Task: estimate the PBEsol result for AlGa₂N₃ (Imm2) (+1.5% (001) biaxial strain).
Answer: strain-induced change in total energy 3.906 meV/atom and mean in-plane stress (negative in compression) 3.714 GPa

Q: What does PBEsol give for VTa₂NbO₈ (Cmm2) (under biaxial strain of +2% in the (001) plane, other dimensions fixed) (remark: doubtful)?
A: The strain-induced change in total energy is 13.91 meV/atom.

Task: estimate the PBEsol result for silica (SiO₂) (P1) (-2.4% (001) biaxial strain).
Answer: strain-induced change in total energy 5.362 meV/atom and mean in-plane stress (negative in compression) -1.741 GPa

Task: estimate the PET-OMAD-S+D3(BJ) (machine-learned potential) result for an isolated sheet of ordered Ge₀.₅Sn₀.₅I₂ (in-plane ε_xx = ε_yy = +0.75%).
Answer: strain-induced change in total energy 0.465 meV/atom and mean normal membrane stress (tension positive) 0.187 N/m

Task: estimate the GFN1-xTB (tight binding) result for ordered Sn₀.₈₇₅Ge₀.₁₂₅ (P-43m) (+1.5% (110) biaxial strain).
Answer: strain-induced change in total energy 4.458 meV/atom and mean in-plane stress (negative in compression) 1.355 GPa

Task: estimate the WC result for Cu₂CN₂ (I4/mmm) (-0.75% (100) biaxial strain).
Answer: strain-induced change in total energy 0.868 meV/atom and mean in-plane stress (negative in compression) -1.300 GPa

Task: estimate the GFN1-xTB (tight binding) result for Ti (P6/mmm) (+1% biaxial strain in the (10-10) plane).
Answer: strain-induced change in total energy 3.025 meV/atom and mean in-plane stress (negative in compression) 2.234 GPa

Task: estimate the PET-OMAD-S+D3(BJ) (machine-learned potential) result for ordered Hf₀.₅Zr₀.₅SnS₄ (P3m1) (+1.6% (0001) biaxial strain).
Answer: strain-induced change in total energy 5.035 meV/atom and mean in-plane stress (negative in compression) 2.389 GPa

Q: What does PBEsol+D3(BJ) give for magnesium sulfide (MgS) (P3m1) (-1% (0001) biaxial strain)?
A: The strain-induced change in total energy is 1.305 meV/atom and the mean in-plane stress (negative in compression) is -0.950 GPa.

Task: estimate the PBE result for Pb₂AlNbO₆ (P4/mmm) (+1% (001) biaxial strain).
Answer: strain-induced change in total energy 2.198 meV/atom and mean in-plane stress (negative in compression) 3.011 GPa

Q: What does PBE give for CaMgF₄ (P4/mmm) (+2% (100) biaxial strain)?
A: The strain-induced change in total energy is 3.605 meV/atom and the mean in-plane stress (negative in compression) is 2.701 GPa.

Task: estimate the PBE result for Ca₃Zn₆As₃BiP₂ (P31m) (-0.8% axial strain in the [11-20] direction).
Answer: strain-induced change in total energy 0.500 meV/atom and uniaxial stress (tension positive) -0.827 GPa